Simulation summary

According to r2SCAN meta-GGA, triclinic Cd2GeSi3As4 [P1] has a volume of 23.4 Å^3/atom.